When a P atom occupying a Se lattice site (next to 1 Ag and 3 Pt) in Pt₂AgSe₄ [P2/m, no. 10] (1 in 16) is calculated with GGA-PBEsol, the substitution energy is 0.34 eV.
When Ru₂Ni₃Al₅ (100) [Cmmm, no. 65] (4.1 Å film) is calculated with HSE, the work function is 4.72 eV.
When Tl₂ZnF₄ (100) [I4/mmm, no. 139] (6.2 Å film) is calculated with HISS (remark: doubtful: it includes the strain energy of another functional's geometry), the surface energy is 0.33 J/m2.
We ran GGA-PBEsol on Ta2MoCo [P4/mmm] and found that its bulk modulus is 243 GPa.
We ran r²SCAN on Pd₂Al [Pnma, no. 62] and found that its density of states within about 0.4 eV of the Fermi level is 0.353 states/eV per atom.
We ran r²SCAN on a Pb atom occupying a Mg lattice site in bridgmanite (magnesium metasilicate) [Pnma, no. 62] (1 in 8) and found that its calculated widest gap near the Fermi level is 4.248 eV and its calculated gap between filled and empty levels is 4.248 eV. As measured, undoped MgSiO3 (enstatite, Pbca) has a band gap of 8.8 eV (300 K, normal-incidence specular reflectance).
When AgAl3As2Te2 [P-4m2] is calculated with MGGAC, the calculated widest gap near the Fermi level is 1.538 eV and the calculated gap between filled and empty levels is 1.538 eV.
When InGa₃Al₂N₆ [R3, no. 146] is calculated with LAK, the calculated band gap is 2.84 eV.